RPBE at r²SCAN's lattice gives a defect pair of O on a lattice site and Be on a lattice site in cubic carbon in Fd-3m (Cs geometry, charge q = -2) a mean distance from O to 2 C neighbours (for the defect's O) of 1.439 Å and a bond length Be-O (at the defect) of 1.590 Å.